{"compound": "27R-SiC", "space_group": "R3m", "method": "r²SCAN", "calculated smallest direct gap [eV]": 3.629, "measured": "SiC (cubic, F-43m): smallest direct gap 6.0 eV (300 K)"}
{"compound": "Li2BiNbO6", "space_group": "R3", "system": "-0.5% biaxial strain in the (0001) plane", "method": "PBE0@PBE", "calculated smallest direct gap [eV]": 3.993}
{"compound": "inverse spinel Zn2SnO4", "space_group": "Imma", "method": "HSE06@PBE", "calculated smallest direct gap [eV]": 2.813}
{"compound": "chalcopyrite AgInS2", "space_group": "I-42d", "system": "-1% biaxial strain in the (110) plane", "method": "HSE06@PBE", "calculated smallest direct gap [eV]": 1.436, "measured": "unstrained AgInS2 (chalcopyrite, I-42d): band gap 1.9 eV (298 K, low-temperature form)"}